Computed values

crystal & theory & iridium electric field gradient (V_zz) [×10²¹ V/m²] & EFG asymmetry (Ir) & unsigned quadrupole coupling constant (QCC) of Ir [MHz] & highest nuclear quadrupole resonance frequency of iridium [MHz] \\
\hline
rhombohedral Ir3Te8 & r2SCAN+rVV10 & 11.7 & 0.75 & 231 & 126 \\